First-principles data

At the CAM-B3LYP level, a neutral vacant F site in trigonal CoS2O6F2 (cobalt(II) fluorosulfate) in P-3 (33-atom cell) (remark: doubtful) shows a calculated largest E_g near the Fermi energy of 5.856 eV.

At the TM level, a neutral vacant Pt site in hexagonal PtSiZr in P6_3mc (36-atom cell, from the pure elements) (remark: doubtful: it includes the strain energy of another functional's geometry) shows an E_f of 2.69 eV.

At the r2SCAN level, a neutral O vacancy (5-fold site) in Ca6RuO8 in I4/mmm (30-atom cell) shows a net μ_spin per cell of 4 μ_B and a highest spin magnetic moment among all atomic sites of 1.474 μ_B.

According to HSE06, a (0001) film of Au3Cu (about 12 Å thick ({0001} on the underlying hexagonal axes), with Ag for the outermost Au) has a vacuum work function of 4.68 eV.

According to LDA, a hexagonal OSc2Zr(10-10) slab in P6_3/mmc (5.4 Å film) (remark: doubtful: the average over energy may be far from the value at the Fermi level itself, and can even change the other way) has a N(E) within ~0.2 eV of E_F of 1.079 states/eV per atom.

At the r2SCAN level, the (110) surface of Ti2RuNi2Al5 in P4/mmm (6.2 Å film) shows a N(E) within ~0.2 eV of E_F of 0.706 states/eV per atom.

At the HSE06 level, a neutral vacant S site in rhombohedral BiCsSTe in R3m (28-atom cell, from the pure elements) (remark: doubtful: it includes the strain energy of another functional's geometry) shows an E_f of 2.39 eV.

According to HSE12s, a tetragonal Ge2MnNiSr(100) slab in I-4m2 (4.1 Å film) (remark: doubtful: it includes the strain energy of another functional's geometry) has a γ_surf of 0.71 J m-2.